Calculated properties

At the r2SCAN+rVV10 level, Te3Se (C2) shows a net magnetic moment of 0.0 μB/atom.